* PbLi2O3 (C2/c, monoclinic): DFT-r2SCAN electron effective mass along a direction 11° from [101] 0.33 m_0, electron effective mass along the b axis 0.39 m_0, electron effective mass along a direction 11° from [10−1] 0.43 m_0
* FrPH2 (Pmmn, orthorhombic): r²SCAN+rVV10 electron effective mass along the b axis 0.30 m_0, electron m* (∥ c) 0.41 m_0, electron effective mass along a 0.44 m_0
* KAsSeS (Cc, monoclinic): r²SCAN+rVV10 electron effective mass along the b axis 0.32 m_0, electron m* (∥ c) 0.83 m_0, electron effective mass m* parallel to the reciprocal axis a* 36 m_0
* Y5FrS8 (C2/m, monoclinic): r²SCAN+rVV10 electron effective mass along the b axis 0.31 m_0, electron effective mass along a direction 30° from [101] 1.5 m_0, electron effective mass along a direction 10° from [10−1] 2.6 m_0